- magnesium manganese gallium nitride Mg$_2$MnGaN$_4$ (Pmn2$_1$), (110) facet, 8.5 Å film: MS1 largest single-site spin moment (m$_{max}$) 1.704 Bohr magnetons
- OsSi2 (Cmce), (110) surface, 9.5 Å film: DFT (PBEsol) (remark: doubtful) vacuum work function 4.84 eV